DFT results

According to r²SCAN, the lithium palladium gallium fluoride LiPdGaF₆ (space group P3̄1c) has a hole effective mass in the ab plane of 43 m₀ and an effective hole mass along the crystallographic c axis of 39 m₀.
According to r2SCAN+rVV10, the sodium terbium dysprosium telluride Na₃Tb₂DyTe₆ (space group C2/m) has a hole mass along the b-axis of 0.37 m₀, a mh* (∥ a) of 0.37 m₀ and a hole effective mass perpendicular to the ab plane of 2.3 m₀.
According to r2SCAN+rVV10, Br2 Ce1 Cl6 (space group C2/c) has an effective hole mass along the crystallographic c axis of 1.5 m₀, an effective mass of holes normal to the (100) plane of 40 m₀ and a hole mass along the b-axis of 48 m₀.
According to r2SCAN+rVV10, the francium bismuth chloride FrBiCl₁₄ (space group P1) has a hole effective mass at 16° from the normal to the bc plane of 5.1 m₀, an effective hole mass at 5 degrees from the direction perpendicular to the a–c plane of 21 m₀ and a hole eff. mass (14° from c) of 40 m₀.
At the r2SCAN+rVV10 level, Ba3 Br2 Si1 (space group C2/m) shows a hole mass 5° off the a-axis of 1.4 m₀, a hole mass along the b-axis of 1.7 m₀ and a mh at 5° to the (001) plane normal of 10 m₀.
According to r2SCAN+rVV10, the bismuth sulfide Bi₂S₃ (space group C2/m) has a hole mass 4° off the a-axis of 1.2 m₀, a hole mass along the b-axis of 1.6 m₀ and a mh at 4° to the (001) plane normal of 1.6 m₀.
According to r2SCAN+U+rVV10, Br4 Cs2 F2 W1 (space group C2/m) has a hole mass 5° off the a-axis of 4.6 m₀, a hole mass along the b-axis of 12 m₀ and a mh at 5° to the (001) plane normal of 46 m₀.
According to r²SCAN, the thallium iridium fluoride Tl₃IrF₆ (space group Immm) has a mh* (∥ a) of 12 m₀, an effective hole mass along the crystallographic c axis of 19 m₀ and a hole mass along the b-axis of 36 m₀.
According to r²SCAN, C1 F1 Sr1 (space group C2/m) has a mh* (∥ a) of 8.7 m₀ and a hole mass along the b-axis of 14 m₀.
According to r²SCAN, the thallium cadmium protactinium oxide TlCd₂PaO₆ (space group R3) has a hole effective mass in the ab plane of 1.5 m₀ and an effective hole mass along the crystallographic c axis of 1.2 m₀.
At the r²SCAN level, Cu1 Ge1 O3 (space group R3̄) shows a hole effective mass in the ab plane of 36 m₀ and an effective hole mass along the crystallographic c axis of 18 m₀.
According to r²SCAN, the sodium titanium vanadium oxide NaTi₂V₃O₁₂ (space group R3̄c) has a hole effective mass in the ab plane of 1.8 m₀ and an effective hole mass along the crystallographic c axis of 5.0 m₀.
At the r²SCAN level, Ba3ZnTiWO9 (space group P63mc) shows a hole effective mass in the ab plane of 2.8 m₀ and an effective hole mass along the crystallographic c axis of 3.2 m₀.
At the r²SCAN level, the thallium gadolinium molybdenum oxide TlGdMo₂O₈ (space group P3̄m1) shows a hole effective mass in the ab plane of 9.3 m₀ and an effective hole mass along the crystallographic c axis of 0.90 m₀.
At the r2SCAN+rVV10 level, P1 Rb2 Sb1 Sn2 (space group P3m1) shows a hole effective mass in the ab plane of 0.40 m₀ and an effective hole mass along the crystallographic c axis of 0.89 m₀.
According to r²SCAN, the neodymium copper scandium sulfide Nd₂CuScS₅ (space group Cmc2₁) has a mh* (∥ a) of 0.36 m₀, an effective hole mass along the crystallographic c axis of 1.2 m₀ and a hole mass along the b-axis of 4.3 m₀.
According to r2SCAN+rVV10, the cesium cadmium gold selenide CsCdAuSe₂ (space group Cmme) has a hole mass along the b-axis of 0.57 m₀, an effective hole mass along the crystallographic c axis of 0.84 m₀ and a mh* (∥ a) of 1.1 m₀.
At the r²SCAN level, Br1 F3 K1 Sb1 (space group P1̄) shows a mh* (10° from b) of 2.2 m₀, a hole mass 5° off the a-axis of 5.9 m₀ and a mh at 3° to the (001) plane normal of 30 m₀.
At the r²SCAN level, the cesium sodium cerium fluoride CsNaCeF₆ (space group P3̄1c) shows a hole effective mass in the ab plane of 27 m₀ and an effective hole mass along the crystallographic c axis of 14 m₀.
At the r²SCAN level, Cd1 Nd6 S14 Si2 (space group P3) shows a hole effective mass in the ab plane of 2.2 m₀ and an effective hole mass along the crystallographic c axis of 4.2 m₀.
According to r2SCAN+rVV10, O7 Pu1 S1 Te1 (space group P2₁/c) has a hole eff. mass (7° from c) of 5.3 m₀, a hole mass along the b-axis of 15 m₀ and a hole effective mass at 7° from the normal to the bc plane of 24 m₀.
At the r²SCAN level, Ba1 Cu2 F2 S2 Sr1 (space group P4mm) shows a hole effective mass in the ab plane of 0.90 m₀.
According to r2SCAN+rVV10, SbF3 (space group Ama2) has a hole mass along the b-axis of 2.3 m₀, an effective hole mass along the crystallographic c axis of 2.3 m₀ and a mh* (∥ a) of 4.0 m₀.
At the r²SCAN level, Ag1 O5 Te1 V1 (space group P2₁/c) shows a hole mass along an axis tilted 7° from [101̄] of 1.7 m₀, a hole mass along the b-axis of 3.9 m₀ and a hole mass along an axis tilted 3° from [101] of 13 m₀.